CdMg$_{2}$Te$_{3}$ (space group #9) by r²SCAN => powder d$_{eff}$ 18.1 pm/V, maximum SHG coefficient d for parallel pump and harmonic polarizations 25.6 pm/V, Miller's ratio 0.181 pm/V
nickel metavanadate (space group #12), T = 300 K by r2SCAN+U => phonon frequency at 50% of cumulative κ$_{lat}$ (grain size 100 nm) 106 1/cm, phonon frequency at 90% of cumulative κ$_{lat}$ (grain size 100 nm) 580 1/cm